Calculations on cubic NbInF<sub>6</sub> (Fm-3m, no. 225) with N12 yield a formation energy of -2.9 eV per atom.

With r²SCAN+D3(BJ)+SOC, we obtain for orthorhombic Ti<sub>2</sub>TaHfN<sub>4</sub> (Pmm2, no. 25) a formation energy of -1.7 eV per atom.

With PET-MAD-S 1.6 (machine-learned potential), we obtain for tetragonal InZnRu<sub>6</sub>V<sub>4</sub> (I4/mmm, no. 139) a formation energy of -0.3 eV per atom.

With RPA@r²SCAN, we obtain for YPdAs (P-6m2) a formation energy of -1.3 eV per atom.

With LDA, we obtain for Nb2Ru (P-3m1) (remark: doubtful: it includes the strain energy of another functional's geometry) a formation energy of -0.2 eV per atom.

With r2SCAN, we obtain for tetragonal AlAuNi<sub>2</sub> (P4/mmm, no. 123) a formation energy of -0.4 eV per atom.

Calculations on MgHfRh4Zn2 (P4/mmm) with LDA yield a formation energy of -0.7 eV per atom.

Calculations on tetragonal Zn<sub>2</sub>FeZr<sub>3</sub> (P4/mmm, no. 123) with PET-OMat-S (machine-learned potential) yield a formation energy of -0.3 eV per atom.

With PBEsol, we obtain for orthorhombic Au<sub>4</sub>Ru<sub>4</sub>MoTa<sub>3</sub> (Imm2, no. 44) a formation energy of -0.1 eV per atom.

Calculations on cubic SnCuAuMg (F-43m, no. 216) with rev-vdW-DF2 yield a formation energy of -0.2 eV per atom.

With HSE06, we obtain for monoclinic VZr<sub>2</sub>CN (C2, no. 5) a formation energy of -1.0 eV per atom.

With HSE06, we obtain for rhombohedral Mo<sub>2</sub>WV<sub>2</sub> (R-3m, no. 166) (remark: doubtful: it includes the strain energy of another functional's geometry) a formation energy of -0.1 eV per atom.

Calculations on rhombohedral ordered Cd<sub>0.5</sub>Zn<sub>0.5</sub>S<sub>0.75</sub>Te<sub>0.25</sub> (R3m, no. 160) with LDA yield a formation energy of -0.6 eV per atom.

Calculations on tetragonal ordered HfTa<sub>0.5</sub>Nb<sub>0.5</sub>Ge (P-4m2, no. 115) with PBEsol yield a formation energy of -0.6 eV per atom.

With GAM, we obtain for hexagonal KClF<sub>2</sub> (P6<sub>3</sub>/mmc, no. 194) a formation energy of -1.7 eV per atom.

Calculations on cubic Cu<sub>3</sub>PTe<sub>4</sub> (P-43m, no. 215) with SG4 yield a formation energy of 0.1 eV per atom.

Calculations on tetragonal CuNa<sub>2</sub>PS<sub>4</sub> (I-4, no. 82) with PET-OMAD-S (machine-learned potential) yield a formation energy of -0.7 eV per atom.

Calculations on trigonal Al<sub>3</sub>Ga<sub>3</sub>Sb<sub>5</sub>As (P3m1, no. 156) with r2SCAN yield a formation energy of -0.3 eV per atom.

With r2SCAN, we obtain for rhombohedral In<sub>2</sub>Sc<sub>2</sub>YN<sub>5</sub> (R-3m, no. 166) a formation energy of -1.2 eV per atom.

Calculations on tetragonal Nb<sub>5</sub>Ta<sub>2</sub> (I4/mmm, no. 139) with rMS-RPBEl yield a formation energy of 0.0 eV per atom.

Calculations on Ga2In3N5 (R3m) with PBEsol yield a formation energy of -0.2 eV per atom.

With BLYP, we obtain for monoclinic Cd<sub>2</sub>CaCs<sub>2</sub>Te<sub>4</sub> (C2/m, no. 12) (remark: doubtful: it includes the strain energy of another functional's geometry) a formation energy of -1.0 eV per atom.

Calculations on monoclinic Sn<sub>2</sub>SiGe<sub>4</sub>C (Cm, no. 8) with MS2 (remark: doubtful: it includes the strain energy of another functional's geometry) yield a formation energy of 0.4 eV per atom.

Calculations on monoclinic SnZrS<sub>4</sub> (P2/m, no. 10) with HSE06+D3(BJ) yield a formation energy of -1.2 eV per atom.

Calculations on orthorhombic ordered GaP<sub>0.25</sub>As<sub>0.25</sub>Sb<sub>0.5</sub> (Amm2, no. 38) with r²SCAN+D4 yield a formation energy of -0.3 eV per atom.

Calculations on trigonal MoZrSeTe<sub>3</sub> (P3m1, no. 156) with rVV10 yield a formation energy of -0.5 eV per atom.

With HSE06, we obtain for trigonal Mg<sub>2</sub>CaN<sub>2</sub>O<sub>8</sub> (P-3, no. 147) a formation energy of -1.3 eV per atom.

With MACE-MPA-0 (machine-learned potential), we obtain for monoclinic Ge<sub>7</sub>C (Pm, no. 6) a formation energy of 0.3 eV per atom.

Calculations on tetragonal AlAuS<sub>2</sub> (I-42d, no. 122) with PBEsol yield a formation energy of -0.6 eV per atom.

Calculations on Ag2In2TeSe3 (C2) with MACE-MPA-0 (machine-learned potential) yield a formation energy of -0.4 eV per atom.

With SCAN+rVV10, we obtain for rhombohedral Pb<sub>7</sub>Se<sub>4</sub>Te<sub>3</sub> (R3m, no. 160) (remark: doubtful: it includes the strain energy of another functional's geometry) a formation energy of -0.5 eV per atom.

With HSE06, we obtain for trigonal Al<sub>2</sub>In<sub>4</sub>N<sub>3</sub>Sb<sub>3</sub> (P3m1, no. 156) (remark: doubtful: it includes the strain energy of another functional's geometry) a formation energy of 0.1 eV per atom.